Fe₁₃Si₃ (110) surface [Pm3̄m, #221] / RPBE / RPBE-calculated oxygen adsorption energy ΔE_O*: -0.665 eV
Ru₂B₃ [P6₃/mmc, #194], dilute Ga dopant / r2SCAN meta-GGA / Ga solution energy E_sol: 1.74 eV / heat of solution of gallium at its solubility limit: 2.22 eV / ΔV_rel(Ga): 10.1 Å^3 / solute–vacancy binding energy of gallium: 0.07 eV